Calculated properties

Within MS-B86bl, monoclinic Sn₃SiGe₄ (space group Pm, monoclinic) is found to have a calculated band gap of 0.00 eV. Within DFT-r2SCAN, orthorhombic MnPt₅ (space group Cmmm, orthorhombic) is found to have a density of states within about 0.2 eV of the Fermi level of 0.775 states/eV per atom, a spin polarisation near the Fermi level of 21.04 % and a largest spin moment on one atom of 4.165 μB.